Computed values

According to DFT (r2SCAN), a (111)-oriented Mg$_{4}$AuHg$_{3}$ surface (P4/mmm) has a surface energy of 0.72 J/m². At the DFT (r2SCAN) level, a (170)-oriented YNiGa$_{2}$ surface (Cmcm) (spin-paired calculation) shows a surface energy of 1.42 J/m². According to r2SCAN+rVV10, a (10-11)-oriented Ni$_{4}$Sb$_{3}$Te$_{5}$ surface (R3) (spin-paired calculation) has a surface energy of 0.62 J/m². According to DFT (r2SCAN), the (110) surface of RbBSe3 (P21/c) has a surface energy of 0.13 J/m². At the DFT (r2SCAN) level, the (100) surface of DySb (Fm-3m) shows a surface energy of 0.62 J/m². At the DFT (r2SCAN) level, the (011) surface of Sr2Al6O11 (Pnnm) (remark: may be polar) shows a surface energy of 1.84 J/m². According to r2SCAN+rVV10, a (310)-oriented Sc$_{3}$SnB surface (Pm-3m) has a surface energy of 1.85 J/m². According to DFT (r2SCAN), a (03-2)-oriented AgGe$_{15}$Te$_{8}$Se$_{8}$ surface (P1) has a surface energy of 0.29 J/m². According to DFT (r2SCAN), a (110)-oriented Mn$_{2}$ScO$_{5}$ surface (Cmcm) has a surface energy of 0.72 J/m². At the DFT (r2SCAN) level, a (011)-oriented Cs$_{12}$MnIr$_{3}$F$_{28}$ surface (Immm) shows a surface energy of 0.26 J/m². According to DFT (r2SCAN), a (110)-oriented HfTeO$_{5}$ surface (Cc) (remark: may be polar) has a surface energy of 1.26 J/m². According to r2SCAN+rVV10, a (100)-oriented Cs$_{2}$HfSe$_{3}$ surface (Cmcm) has a surface energy of 0.29 J/m². According to r2SCAN+rVV10, the (10-2) surface of AcSiSe3 (P21/c) has a surface energy of 0.51 J/m². At the r2SCAN+rVV10 level, a (310)-oriented Ag$_{2}$CdSiSe$_{2}$S$_{2}$ surface (C2) shows a surface energy of 0.51 J/m². At the r2SCAN+rVV10 level, a (001)-oriented GaS$_{2}$ surface (P-1) shows a surface energy of 0.29 J/m². At the DFT (r2SCAN) level, a (100)-oriented C15 TmIr$_{2}$ surface (differently terminated) shows a surface energy of 2.29 J/m². At the r2SCAN+rVV10 level, the (001) surface plane of Sc$_{2}$Si$_{2}$O$_{7}$ (scandium disilicate) (P2$_{1}$/m) shows a surface energy of 1.28 J/m². At the DFT (r2SCAN) level, the (11-22) surface of TaN (P-62m) shows a surface energy of 2.71 J/m². At the DFT (r2SCAN) level, the (111) surface of LaSnH (Cmcm) shows a surface energy of 0.82 J/m². According to DFT (r2SCAN), a (0001)-oriented Ba$_{3}$SrSb$_{2}$O$_{9}$ surface (P6$_{3}$/m) has a surface energy of 0.91 J/m². At the r2SCAN+rVV10 level, a (20-21)-oriented Y$_{3}$AlN$_{2}$ surface (P6$_{3}$/mmc) shows a surface energy of 1.37 J/m². At the DFT (r2SCAN) level, a (011)-oriented Cu$_{16}$Al$_{15}$SbSe$_{16}$S$_{16}$ surface (C2) (remark: perhaps lowered by a distortion) shows a surface energy of 0.48 J/m². At the DFT (r2SCAN) level, a (10-11)-oriented Er$_{2}$CoGa$_{3}$ surface (P6$_{3}$/mmc) shows a surface energy of 1.29 J/m². At the r2SCAN+rVV10 level, a (010)-oriented HgXe$_{7}$I$_{8}$F$_{56}$ surface (C2/m) shows a surface energy of 0.16 J/m².